Calculations on MoOF4 adsorbed on amorphous HfO2 with 6.7 OH per nm² (1.19 nm² cell) with transition-state theory on ωB97M-V//r²SCAN+rVV10 (remark: not checked against measurements; includes a rearrangement of the surface; one patch of a glass that a learned potential made; the adsorbed molecule has a nearly broken bond) yield a Arrhenius activation energy of molecular desorption (250 °C) of 2.22 eV, a log10 of the rate constant of molecular desorption in s⁻¹ (150 °C) of -8.6, a log10 of the rate constant of molecular desorption in s⁻¹ (250 °C) of -3.5, a log10 of the rate constant of molecular desorption in s⁻¹ (350 °C) of -0.1 and a log10 of the rate constant of molecular desorption in s⁻¹ (450 °C) of 2.4. Calculations on triethylaluminium adsorbed on methylated amorphous SiO$_{2}$ as a model for SiOCH, with 2.8 Si–CH$_{3}$ nm⁻² and 1.4 OH nm⁻² (1.45 nm² of surface per supercell) with transition-state theory on HSE06-D3(BJ)//r²SCAN+rVV10 (remark: not checked against measurements; one patch of a glass that a learned potential made; the slab may have a lower form) yield a Arrhenius activation energy of molecular desorption (250 °C) of 1.05 eV, a log10 of the rate constant of molecular desorption in s⁻¹ (150 °C) of 6.6, a log10 of the rate constant of molecular desorption in s⁻¹ (250 °C) of 9.1, a log10 of the rate constant of molecular desorption in s⁻¹ (350 °C) of 10.7 and a log10 of the rate constant of molecular desorption in s⁻¹ (450 °C) of 11.8. With DFT (r2SCAN), we obtain for a Zn atom (bonded to 4 O; 3.64 Å from the defect) at interstitial H (charge -1; as H on metal; nearest metals In at 1.7 Å, Ga at 1.9 Å, Zn at 2.9 Å, Ga at 3.0 Å and Ga at 3.2 Å) in non-crystalline In–Ga–Zn oxide with [In]:[Ga]:[Zn] = 3:1:2 (remark: such values missed their lab check; a learned potential made the glass; usually not the lowest form at this charge) a quadrupole coupling C_Q of ⁶⁷Zn of 16.9 MHz and a field-gradient asymmetry η of 0.71. Calculations on the gas-phase reaction Ni(CO)3(PMe3) → Ni(CO)3 + PMe3 with PBE0-D3(BJ) (remark: this method missed its lab check) yield a bond dissociation enthalpy at 298 K of 140.5 kJ/mol and a reaction entropy at 298 K and 1 bar of 165 J/(mol K).